−1% strained Cl-Si(NH)-O-Si-NH2 dimer by VASP (PBE, initial state) → N 1s chemical shift -0.31 eV, left-atom Si 2p BE shift 1.10 eV
NC-Si-O-Si-OH surface dimer (ε = +0.5%) by r2SCAN ΔSCF with a full core hole → N 1s chemical shift -0.82 eV, left-atom Si 2p BE shift 1.58 eV, Si 2p binding energy shift of the right atom 1.36 eV
H3C-Si-O-Si(NH)-F dimer configuration by r2SCAN ΔSCF with a full core hole → N 1s chemical shift -0.89 eV, Si 2p binding energy shift of the right atom 2.12 eV
NC–Si–Si–H dimer under +1.5% strain by VASP (PBE, half hole) → N 1s chemical shift -1.08 eV
NC–Si(NH)–O–Si–H dimers at −1% strain by VASP (PBE, initial state) → N 1s chemical shift -0.33 eV, left-atom Si 2p BE shift 0.77 eV, Si 2p binding energy shift of the right atom 0.38 eV